Computed values

## tetragonal HfTiZr2O8 in P-42m, uniaxially strained by +1.5% along [001]
DFT (r2SCAN) results
remark: doubtful
mh* (harmonic average over directions): 2.721 m0